Simulation summary

Au1 Mg2 in Pnma, no. 62, r²SCAN meta-GGA geometry, axes labelled c, a, b from longest to shortest
functional: HSE06 + Boltzmann transport with a constant mean free path
remark: the same calculation in r2SCAN missed its lab check
Hall carrier density at 295 K from the absolute value of the average Hall coefficient: 16.1 ×10²² cm⁻³
μ_H/λ at 295 K (mean free path λ in nm): 0.366 cm²/Vs

first transition state in the aqueous cleavage of the Si-C bond of Si(CH2SiH3)F2-CH2SiH3 (a cluster model of SiC or SiCO) by HF, 3 further explicit waters, etchant at 1 mol/L, associative path; at this point: Si-F forms and H transfer
functional: B3LYP-D4/C-PCM
interatomic distance r(Si-C) for the bond to the departing group: 1.850 Å
abs(ν_imag): 204 cm⁻¹
bond-forming Si–F distance: 2.275 Å
∠(incoming group···central atom–leaving group): 83 deg